Simulation summary

crystal	symmetry	theory	shortest Mg nearest-neighbour distance [Å]	maximum distance from Mg to its first-shell neighbors [Å]
MgSe₂O₅ (magnesium diselenite)	No. 15	PBEsol	2.076	2.124